We ran PBEsol on Pb2SiC3 (space group P3m1) and found that its V/N is 16 A^3/atom.
We ran rev-vdW-DF2 on Rb2SnGeSbBi (space group Cm) (remark: doubtful: it includes the strain energy of another functional's geometry) and found that its E_f is -0.3 eV/atom.
When WPdNi (space group Cmcm) is calculated with HSE06, the V/N is 13 A^3/atom.
We ran r2SCAN+D3(BJ)-ATM on TiZr4HfN6 (space group No. 99) and found that its V/N is 12 A^3/atom.
When GaAlP2 (space group P-4m2) (-1.5% uniaxial strain along [100]) is calculated with PBEsol+D3(BJ), the E_strain is 1.908 meV atom⁻¹ and the axial stress under uniaxial loading (tensile positive) is -1.996 GPa.
We ran rigid-ion Morse (force field) on rock-salt CaO (space group Fm-3m) (-2% biaxial strain in the (110) plane) and found that its min. optical phonon freq. at Γ (imag. as negative) is 384.2 cm⁻¹.
We ran AM05 on Pt2HfCa (space group No. 123) and found that its V/N is 20 A^3/atom.
When PbHf4Ge (space group No. 97) is calculated with HSE06, the density of states within about 0.2 eV of the Fermi energy is 0.310 states/eV per atom.